Q: What does DFT-HSE06 give for a neutral Cd vacancy (site 3 of 5) in PbCd5S3Se3 (Cm) (36-atom cell)?
A: The mean outward relaxation of the nearest neighbours around the defect is 0.103 Å and the displacement d_max of the most displaced host atom is 0.288 Å.

Task: estimate the PET-OMat-S (machine-learned potential) result for Zr₂GaN (R3̄m).
Answer: V/N 16 Å^3/atom

Q: What does DFT-PBEsol give for the point defect Zn_Mg (site 1 of 2) in Mg₃Sc₉O₂ (P3̄m1) (1 of 6 replaced)?
A: The DOS within ~0.4 eV of EF is 0.961 states/eV per atom.

Task: estimate the DFT-HSE06 result for gamma-MoNi₃.
Answer: DOS within ~0.2 eV of EF 0.481 states/eV per atom

Q: What does DFT-PBEsol give for Li₂MgRuO₄ (P2/m)?
A: The DOS within ~0.4 eV of EF is 0.314 states/eV per atom, the spin polarisation in the vicinity of the Fermi level is -70.28 % and the largest local magnetic moment (spin contribution) is 1.232 μ_B.

Q: What does DFT-r2SCAN give for the (10-10) surface of MgYNi2Si2 (P-3m1) (10.5 Å film)?
A: The mean nearest-neighbor separation is 2.435 Å, the film thickness (nucleus to nucleus) is 9.224 Å and the shortest interatomic contact is 2.192 Å.

Q: What does DFT-HSE06 give for a (010)-oriented SrRhBi surface (P2₁/m) (slab thickness = 4.5 Å)?
A: The calculated E_gap is 0.0 eV.

Task: estimate the PET-OMat-S (machine-learned potential) result for the (110) surface of Mg3TiNi4 (P4/mmm) (6.3 Å film).
Answer: specific surface energy 1.4 J/m^2